{"compound": "Al(CH3)3 adsorbed on Al/Co-terminated CoAl(110) precovered with 6.6 Cl per nm²", "system": "0.91 nm² cell", "method": "RPBE//rev-vdW-DF2", "remark": "the same calculation in rev-vdW-DF2 missed its lab check on clean surfaces; an adsorbed state may be short-lived; it may split as it lands; it binds differently on the clean surface", "adsorption energy difference from the bare surface (positive if weaker) [eV]": 0.37}
{"compound": "beta-Si3N4", "space_group": "P63/m", "system": "Hf on Si's site next to O on N's site, charge 0, spin 1/2, on the N site with 3 Si at a mean 1.73 Å, about Cs symmetry, nucleus: Hf with 4 N at 1.99 to 2.61 Å and 1 O at 2.08 Å, part of the defect and with the most spin", "method": "DD-PBE0 on HSE06 geometries", "remark": "hardly checked against measurements for such a metal; this charge is never the stable one; the orbital term is left out, and may be large; the isotropic part lacks core polarization", "isotropic component of the ¹⁷⁷Hf hyperfine tensor [MHz]": -1.85, "axial part (A∥ − A_iso)/2 of the ¹⁷⁷Hf hyperfine tensor [MHz]": 13.0}
{"compound": "the aqueous oxidation of the Si-H bond of Si-H at a corner of a ten-atom cage cut from silicon and capped with H, as on a (111) face (a cluster model of silicon) by H2O2 with NH3", "system": "3 further explicit waters, etchant at 1 mol/L, its parts already together, multistep oxidation", "method": "ωB97M-V/SMD//B3LYP-D4", "remark": "this method missed its lab check", "G_rel of the reactant complex (RC) at 25 °C, with the infinitely separated reactants set to zero [kJ/mol]": 25.3, "Gibbs free energy of the first transition state (Si-O bond formation) relative to the separated reactants at 25 °C [kJ/mol]": 62.0, "ΔG(INT) vs. separated reactants (adduct, 25 °C) [kJ/mol]": 55.1, "G(product complex) − G(separated reactants) at 25 °C [kJ/mol]": -376.4}
{"compound": "the aqueous cleavage of the Ge-O bond of Ge(OH)-OGeOH (a cluster model of GeO) by HCl", "system": "3 further explicit waters, etchant at 1 mol/L, its parts already together, associative path", "method": "ωB97M-V/SMD//B3LYP-D4", "remark": "this method missed its lab check", "ΔE‡_elec(gas) contribution to ΔG‡ (25 °C) [kJ/mol]": 57.1, "solvation contribution to the Gibbs free energy of activation (implicit solvent, 25 °C) [kJ/mol]": -21.0, "ZPE contribution to ΔG‡ at 25 °C [kJ/mol]": -13.7, "thermal correction to ΔH‡ at 25 °C (ZPE not included) [kJ/mol]": -0.5, "entropy correction (-TΔS) to the Gibbs activation energy at 25 °C [kJ/mol]": 0.4}
{"compound": "clean (111) surface of Cu2O", "system": "C atom (bonded to 3 F and C; one of 2 alike) of intact adsorbed hexafluoroacetylacetone (enol), areal coverage of 0.81 per square nanometer", "method": "r2SCAN+rVV10", "remark": "another termination may be more stable; the surface is metastable, as it has a lower form; includes a rearrangement of the slab; at best metastable, as a reacted form is lower", "shortest C-F bond distance [Å]": 1.32, "max. C-F bond distance [Å]": 1.36, "bonded C–C distance [Å]": 1.55, "z − z(top heavy atom of the adsorbate-free surface) [Å]": 2.5}
{"compound": "Si–O bond cleavage in SiF3-OSiH3 (a cluster model of SiO2) by H3PO4 in aqueous solution", "system": "no added explicit water, 1 mol L⁻¹ etchant, associative reaction path", "method": "DLPNO-CCSD(T)/CBS//B3LYP-D4 plus ωB97M-V/SMD solvation", "remark": "this method missed its lab check", "G_rel of the reactant complex (RC) at 25 °C, with the infinitely separated reactants set to zero [kJ/mol]": 26.0, "Gibbs free energy of the first transition state (Si-O bond formation) relative to the separated reactants at 25 °C [kJ/mol]": 34.8, "G(first intermediate, adduct) − G(separated reactants) at 25 °C [kJ/mol]": 29.7, "relative Gibbs energy of the adduct INT2 (25 °C, separated reactants as zero) [kJ/mol]": 53.2, "free energy at 25 °C of the third activated complex (cleavage of the Si-O bond) with the separated reactants taken as zero [kJ/mol]": 62.0, "G(product complex) − G(separated reactants) at 25 °C [kJ/mol]": 44.0}
{"compound": "α-aluminum oxide", "space_group": "#167", "system": "point defect Cr(Al), charge +1, spin 1, about C1 symmetry, nucleus: O with 1 Cr at 1.87 Å and 3 Al at 1.88 to 2.01 Å, 1.87 Å from the atom with the most spin", "method": "HSE06", "p contribution to the site's PAW-sphere spin magnetisation [electrons]": 0.004}
{"compound": "an α-In2Se3-type monolayer of Ga2S2Se (S-Ga-Se-Ga-S from the bottom)", "system": "in a form that is polar, but stacked as AbBaC, on its own relaxed lattice", "method": "LDA", "remark": "not checked against measurements; the gap closes away from the polar form, so it's sensitive to the k-mesh", "energy relative to the polar phase [meV per 5-atom cell]": 3.90}
{"compound": "amorphous Ga-Zn oxide (Ga:Zn = 1:2)", "system": "Ga atom (neighbours O at 1.80, 1.87, 1.89 and 1.89 Å; nearest metal Zn at 2.96 Å; 3.85 Å from the defect) at interstitial H (charge +1; as a hydroxyl; nearest metals Zn at 2.4 Å, Zn at 2.5 Å, Ga at 2.6 Å, Zn at 2.7 Å and Ga at 3.4 Å)", "method": "r2SCAN", "remark": "such values missed their lab check; a learned potential made the glass; includes a lasting rearrangement of the glass", "⁷¹Ga quadrupolar coupling constant C_Q [MHz]": -11.9, "electric-field-gradient (EFG) asymmetry η": 0.86}
{"compound": "homogeneous gas-phase silylation step SiH2I2 + SiH2Cl2 → SiHCl2SiHI2 + H2", "method": "transition-state theory with Eckart tunneling on ωB97M-V//ωB97X-D3(BJ)", "remark": "not checked against measurements", "common logarithm of the limiting high-pressure reaction probability per collision at 100 °C": -42.2, "common logarithm of the limiting high-pressure reaction probability per collision at 200 °C": -34.5, "common logarithm of the limiting high-pressure reaction probability per collision at 300 °C": -29.4, "common logarithm of the limiting high-pressure reaction probability per collision at 400 °C": -25.8}
{"compound": "reaction Al(C2H5)(EtCp)* → Al(C2H5)* + (EtCp)* on Al-terminated NiAl(100)", "method": "harmonic transition-state theory on optB88-vdW//rev-vdW-DF2", "remark": "the same calculation in rev-vdW-DF2 missed its lab check on barriers; an adsorbate's ring lies on the surface, and has nearly left its metal; no saddle, as the path falls straight to the products", "log10 kf(200 °C) in s⁻¹": 10.9, "log10 kf(300 °C) in s⁻¹": 11.3, "log10 kf(400 °C) in s⁻¹": 11.6}
{"compound": "transition state of the second step of aqueous silicon–nitrogen bond cleavage by OH⁻ in the silicon nitride model compound Si(OH)3–NHSiH3", "system": "6 further explicit waters, etchant at 1 mol/L, associative path; at this point: 2 H transfers", "method": "B3LYP-D4/C-PCM", "silicon–nitrogen separation along the bond to the leaving group [Å]": 1.928, "modulus of the imaginary frequency ωi [1/cm]": 1039}